DFT results

crystal, symmetry, case, theory, calculated band gap Eg [eV]
NaAgMgSiTe₄, I4̄, -, HISS, 2.69
Ba₃Sn₂O₇, Cmmm, "(001)-plane biaxial strain: +2%, cell clamped out of plane", hybrid DFT (HSE06), 3.28
SiS₂, C222₁, -, GW (G0W0 from PBEsol), 4.04
Na₂Li₂SrP₂, R3̄m, -, hybrid DFT (HSE06), 1.78